{"formula": "amorphous oxide with a metal composition of In:Ga:Zn = 3:1:2", "case": "In atom (bonded to 6 O at 2.08 to 2.53 Å), defect-free, melt-quenched sample 3", "xc": "r2SCAN with semicore states", "remark": "such values missed their lab check, which had only other elements; a learned potential made the glass", "QCC C_Q for In-115 [MHz]": 224}
{"formula": "amorphous SiO2/amorphous InGaZnO4 heterostructure", "case": "In atom (bonded to 6 O at 2.07 to 2.32 Å; 2.0 Å into the amorphous InGaZnO4 from the interface) in a stack", "xc": "HSE", "remark": "one small model of the interface", "IAO-derived net atomic charge q(In) in the ground state [e]": 1.19}
{"formula": "gas-phase unimolecular decomposition of the MoCl2Br cation to MoClBr + Cl⁺", "xc": "ωB97M-V//ωB97X-D3(BJ)", "remark": "not checked against measurements", "dissociation energy D_0 [eV]": 7.89}
{"formula": "reaction Hf(N(CH3)2)(NH)* → Hf(N(CH3)2)N* + H* on Hf/N-terminated HfN(100)", "xc": "optB88-vdW//rev-vdW-DF2", "remark": "the same calculation in rev-vdW-DF2 missed its lab check; the program warned about an electronic state; the barrier may be too low, as DFT didn't follow the whole path", "energy barrier for the surface reaction from the adsorbed initial state [eV]": 1.22}
{"formula": "Hf0.5Zr0.5O2 (polar orthorhombic Pca2₁) doped with La on 12.5% of the cation sublattice and charge-balanced by vacancies on 3.12% of O sites", "case": "one Hf14Zr14La4O62 quasi-random supercell as a single-domain (001) film, equibiaxial strain of +2%, Voigt axes set with 1 on the long axis and 3 on the polarization vector counted from the fluorite structure", "xc": "r2SCAN+rVV10", "remark": "the polar phase is strongly distorted", "clamped-ion piezoelectric coefficient e33 [C m⁻²]": 0.42, "e33^int [C m⁻²]": -1.64, "frozen-ion elastic constant C33 [GPa]": 395}
{"formula": "amorphous SiO2 with 4.1 OH/nm²", "case": "band of the antisymmetric Si-O stretch of O bonded to two Si (the higher in wavenumber of 2 such; one mode per cell) at the reacting site after the step O-H* + O-SiH3* → (O)2SiH2* + H2 (earlier: SiH3(NiPr2) binds at O-H and loses NiPr2 as HNiPr2), cell area 1.5 nm²", "xc": "GGA-PBEsol", "remark": "one small patch, and a learned potential made the glass; the product may have lower forms", "average bond length for the stretching mode [Å]": 1.639}
{"formula": "triclinic ordered Hf0.5Zr0.5O2", "sg": "P-1", "case": "Si substituting for Zr, chemically ordered alloy", "xc": "DD-RSH-CAM", "d_min(Si–O), q = -1 [Å]": 1.65, "magnitude of the Si displacement from its lattice site for defect charge -1 [Å]": 0.65, "d_min(Si–O), q = -2 [Å]": 1.74, "magnitude of the Si displacement from its lattice site for defect charge -2 [Å]": 0.52}
{"formula": "first intermediate in the aqueous cleavage of the Ga-As bond of Ga(OH)2(H2O)-AsH2 (a cluster model of GaAs) by acetic acid", "case": "3 further explicit waters, etchant at 1 mol/L, a path on which the metal first binds the new group; at this point: with the bond whole and no new group other than water on the metal", "xc": "B3LYP-D4/C-PCM", "Ga(central)–As(leaving) bond length [Å]": 2.497}
{"formula": "tetragonal Al3Zr", "sg": "I4/mmm", "case": "Si substituting for Al, D0_23-ordered, aluminum site at Wyckoff 4e", "xc": "r2SCAN + defect scattering theory", "remark": "not checked against measurements", "isotropic average of the dilute-limit defect resistivity per at.% [μΩ cm per at.%]": 3.36, "dilute-limit defect resistivity per at.% for current along a [μΩ cm per at.%]": 2.36, "dilute-limit defect resistivity per at.% for current along c [μΩ cm per at.%]": 5.37}
{"formula": "an isolated pair of neutral B and Na atoms", "case": "lowest electronic state found, relative to the separate atoms", "xc": "scalar-relativistic PBE0", "remark": "not checked against measurements", "potential energy of interaction with the atoms 0.6 Å apart [eV]": 101.3, "potential energy of interaction with the atoms 0.7 Å apart [eV]": 59.93, "potential energy of interaction with the atoms 0.8 Å apart [eV]": 37.24, "potential energy of interaction with the atoms 0.9 Å apart [eV]": 24.39, "potential energy of interaction with the atoms 1 Å apart [eV]": 16.77, "potential energy of interaction with the atoms 1.1 Å apart [eV]": 11.97}
{"formula": "amorphous form of InGaZnO4", "case": "In atom (bonded to 6 O; 2.70 Å from the defect) at interstitial H (charge +1; as a hydroxyl; nearest metals In at 2.5 Å, In at 2.7 Å, Ga at 2.7 Å, Ga at 2.9 Å and In at 3.1 Å)", "xc": "r²SCAN", "remark": "not checked against measurements; a learned potential made the glass; without the cell's charged background, about 0.2 eV higher per unit of positive charge; with the core hole its sign may differ", "In 1s binding energy shift in the initial-state approximation, relative to the In mean in the pristine film [eV]": 0.17, "initial-state In 1s core-level binding energy shift relative to the same atom in the defect-free structure [eV]": 0.23}
{"formula": "cleavage of the HfO–Br bond in gas-phase HfOBr", "xc": "ωB97M-V//ωB97X-D3(BJ)", "remark": "not checked against measurements", "bond dissociation energy at 0 K [eV]": 3.43}
{"formula": "aqueous cleavage of the Si-O bond of SiH2(OSiH3)-OSiH3 (a cluster model of hydrogen silsesquioxane) by water (helped by H3PO4)", "case": "extra explicit waters: 3, etchant: 1 M, mechanism: associative", "xc": "ωB97M-V/SMD//B3LYP-D4", "remark": "this method missed its lab check; in ωB97M-V/SMD it lies below a neighboring minimum, so is no barrier from that side", "Gibbs free energy of TS2 (Si–O bond cleavage with H transfer) relative to the separated reactants at 25 °C [kJ/mol]": 73.0}
{"formula": "CrCl(g) + e⁻ → Cr(g) + Cl⁻(g)", "xc": "PBE0-D3(BJ)//ωB97X-D3(BJ)", "remark": "not checked against measurements", "thermochemical threshold at 0 K [eV]": 0.24}
{"formula": "2H-MoS2", "sg": "P63/mmc", "case": "Sr substituting for Mo", "xc": "DD-RSH-CAM", "remark": "not converged with the cell's size; a lower state may be missing", "(0/-) thermodynamic transition level above the valence band edge [eV]": 0.10, "(0/-) thermodynamic transition level below the conduction band edge [eV]": 1.37}
{"formula": "wurtzite AlN", "case": "Al vacancy adjacent to Y substituting for Al, lowest-energy configuration for each charge state", "xc": "DD-r2SCAN", "remark": "not checked against measurements", "minimum eigenvalue of the elastic dipole tensor P(q = -2), electron chemical potential at the VBM (positive for a defect that expands the host) [eV]": -2.8, "intermediate principal double-force moment of the defect (elastic dipole, positive = expansive), charge -2, Fermi level at the top of the valence band [eV]": 31.2, "largest principal value of the elastic dipole tensor in charge state -2 with the Fermi level at the VBM (positive for lattice expansion) [eV]": 32.5}
{"formula": "cubic RuAl", "sg": "Pm-3m", "case": "interstitial F atom", "xc": "RPBE + defect scattering theory", "remark": "not checked against measurements; may not be converged with the cell's size", "Δρ0/c in the dilute limit [μΩ cm per at.%]": 13.0}
{"formula": "bare (-111) surface of monoclinic ZrO2", "case": "C atom (bonded to H, N and C; one of 2 alike) of intact adsorbed pyridine, surface coverage 0.75 nm⁻²", "xc": "PBEsol ΔSCF on r2SCAN+rVV10 geometries", "remark": "its lab check passed, but had no case like this", "C 1s XPS binding energy referred to the vacuum level of the surface before adsorption and calibrated to a single measured peak [eV]": 291.30}
{"formula": "hafnon (HfSiO4)", "case": "Si vacancy, total magnetic moment 3 μB for q = +1 and 2 μB for q = 0", "xc": "DD-r2SCAN", "remark": "the same atoms are lower as another defect; the spin is unsure", "configuration-coordinate difference ΔQ between the q = +1 and q = 0 equilibrium geometries [amu^½ Å]": 3.55, "largest shift in atomic position between the relaxed +1 and 0 charge states [Å]": 0.18}
{"formula": "amorphous In-Zn-O with In:Zn = 1:3", "case": "O atom (neighbours Zn at 1.94 Å (which has 4 O), Zn at 1.97 Å (4 O), Zn at 2.00 Å (4 O), In at 2.21 Å (4 O); 2.72 Å from the defect) at an O vacancy (charge +1; the missing O was bonded to 2 In and 2 Zn; nearest metals In at 1.8 Å, Zn at 2.3 Å, In at 2.6 Å, Zn at 3.2 Å and Zn at 3.3 Å)", "xc": "HSE06 on r2SCAN geometries", "remark": "a learned potential made the glass; it may ionize in a larger cell; this form is never the stable one in HSE06", "spin-up minus spin-down s-electron count in the atomic PAW sphere [electrons]": 0.007, "spin-up minus spin-down p occupancy of the atom's PAW sphere [electrons]": 0.056}
{"formula": "monoclinic (P21/c) ZrO2 with Nd on 6.25% of the cation sites and compensating vacancies on 1.56% of the O sites", "case": "stress-free, one quasi-random Zr30Nd2O63 cell", "xc": "r²SCAN", "remark": "not checked against measurements", "tr(ε∞)/3": 4.81}
{"formula": "wurtzite AlN with 16.7% Gd on the cation sublattice", "case": "(0001)-oriented film at +3% epitaxial strain, biaxial, one Al40Gd8N48 special quasirandom structure, uniform switching through the hexagonal layered (h-BN-type) phase", "xc": "r²SCAN", "spontaneous polarization Ps (half the switched charge along c) [μC/cm2]": 106.8}
{"formula": "gaseous Ta(SH)5⁻", "case": "doublet, anion of: pentakis(sulfanyl)tantalum", "xc": "ωB97X-D3(BJ)", "zero-point energy correction [eV]": 1.294}
{"formula": "amorphous oxide with a metal composition of In:Ga:Zn = 2:1:2", "case": "Zn atom (neighbours O at 2.03, 2.05, 2.06 and 2.09 Å; nearest metal In at 2.97 Å; 2.15 Å from the defect) at an O vacancy (charge +1; the missing O was bonded to 2 Ga and 1 Zn; nearest metals Ga at 1.6 Å, Zn at 2.2 Å, Ga at 2.7 Å, Zn at 2.9 Å and Ga at 3.4 Å)", "xc": "r²SCAN", "remark": "a learned potential made the glass; this form is never the stable one in HSE06", "spin-up minus spin-down s-electron count in the atomic PAW sphere [electrons]": 0.009, "spin-up minus spin-down p occupancy of the atom's PAW sphere [electrons]": 0.012, "nd↑ − nd↓ in the atom's PAW sphere [electrons]": 0.013}